Calculations on PdNi$_{4}$Cu$_{4}$ [#139] with DFT (PBEsol) yield a volume per atom of 11.3 Å^3/atom.
With revTPSS, we obtain for the (010) facet of RhAsS [#29] (17.3 Å film) a valence band maximum below the vacuum level of 4.89 eV.